First-principles data

DFT (r2SCAN) predicts that cubic SiC (3C, F-43m) with 3.12% of the carbon atoms replaced by gallium (1.5×10²¹ cm⁻³) (periodic array of neutral dopants, at the undoped r2SCAN lattice, no spin-orbit coupling) (remark: not checked against measurements; the valence band edge is ill-defined) has a calculated mean energy of the second-lowest majority-spin impurity band in the gap (above the valence band edge) of 0.85 eV, a calculated bottom of the second-lowest majority-spin impurity band in the gap (above the valence band edge) of 0.72 eV, a calculated top of the second-lowest majority-spin impurity band in the gap (above the valence band edge) of 1.04 eV, a filling of the second-lowest majority-spin impurity band in the gap of 100 %, a share on Ga of the second-lowest majority-spin impurity band in the gap of 29 % and a contribution from atoms neighbouring the Ga impurity to the second-lowest-lying majority-spin defect band in the gap of 23 %.